With PET-OMat-S (machine-learned potential), we obtain for L12 FePd3 (Pm-3m, No. 221) a volume of 15 Å³/atom.
Calculations on hexagonal WPtGe (P-62m, No. 189) with rSCAN yield a volume of 15 Å³/atom.